Calculated properties

AlAs [F-43m], Al-site Zn in the core of the 90° Al-core Shockley partial, Burgers vector 1/6⟨112⟩, line along ⟨110⟩, glide plane (111), core structure: glide set, with the double-period reconstruction, one defect per 16.1 Å of line by r2SCAN → shortest bond length of Zn at the dislocation core in the +1 charge state 2.37 Å, net atomic charge of Zn at the dislocation core from Löwdin population analysis, charge state +1 1.20 e, separation between the most favourable binding site and the centre of the dislocation core in charge state +1 3.4 Å, excess Voronoi cell volume in the defect-free core at its preferred segregation site (charge state +1) 6.2 %